DFT results

Task: estimate the r2SCAN+rVV10 result for NdSiBO5 [P31].
Answer: modulus of elasticity in shear 83 GPa and E-modulus 213 GPa

Q: What does Boltzmann equation in PET-MAD, on a structure that the potential relaxed and DFT didn't, with Hg's mass set to 112.4 give for Cd₄HgTe₅ [No. 82] (temperature: 300, mass of: Hg, mass: 112.4)?
A: The wave-like tunneling fraction of κL at 300 K from the Boltzmann transport equation with a machine learning potential and one element's atomic mass altered is 4.87 %, the 4ph share of the total scattering rate of heat-carrying phonons at 300 K (phonon BTE with an ML potential, mass substitution on one element) is 35.9 %, the Λ50 at 300 K (phonon BTE, MLIP, mass of one element changed) is 139.1 nm, the a-axis phonon thermal conductivity κph at T = 300 K (Boltzmann transport, machine-learned force field, one element's mass artificially changed) is 2.96 W/m·K, the b-axis lattice thermal conductivity κ_lat at 300 K with mass substitution on one element (machine-learned interatomic potential, phonon BTE) is 2.96 W/m·K and the MLIP-based κph parallel to c at 300 K from the Peierls–Boltzmann equation, with one element assigned a different atomic mass is 2.56 W/m·K.

Task: estimate the r2SCAN+DMFT at 600 K with a fixed double counting, paramagnetic, from the conductivity under 0.5 eV result for Zr2Fe3Si [P63/mmc].
Answer: effective plasma frequency ωp from the DMFT optical spectral weight below 0.5 eV 4.15 eV

Task: estimate the r²SCAN result for GaIrSc₂ [No. 225].
Answer: computed band gap 0.0 eV

Task: estimate the GGA-PBEsol result for Ru₂B₃ [No. 194].
Answer: ρ(300 K) for 8 nm × 8 nm wire 13.3 micro-ohm cm

Task: estimate the r²SCAN result for Hf₃UN₄ [No. 166].
Answer: K0 253 GPa

Task: estimate the HSE result for tetraindium triselenide [No. 58].
Answer: computed smallest direct band-gap energy Eg,dir 0.62 eV
Experiment gives In4Se3 (Pnnm) a band gap of 0.65 eV.

Q: What does r²SCAN give for FeTcLa₂Si₂ [No. 115]?
A: The ΔEf is -0.5 eV atom⁻¹.

Task: estimate the r²SCAN result for La-4310 [No. 64].
Answer: computed band gap 0.0 eV

Task: estimate the HSE result for BeK₄As₂ [No. 166].
Answer: maximum directional lattice thermal conductivity κ_lat at T = 300 K (BTE with HSE06 force constants) 1.17 W/m·K

Q: What does r2SCAN0 give for HgMg₃Te₄ [No. 215]?
A: The magnetic moment per atom is 0.0 Bohr magnetons per atom.

Task: estimate the HSE result for CdNa₆I₈ [No. 225].
Answer: frequency of the highest optical mode at Γ calculated with the HSE06 hybrid functional, neglecting LO–TO splitting 170 cm⁻¹, IR intensity of the strongest mode (HSE06) 1233 km/mol per formula unit, total IR intensity per unit volume (HSE06) 2.86 km/mol per Å³, HSE06-calculated ratio of the strongest infrared line's strength to the summed strength of all lines 80 % and position of the strongest IR peak (HSE06) 110 cm⁻¹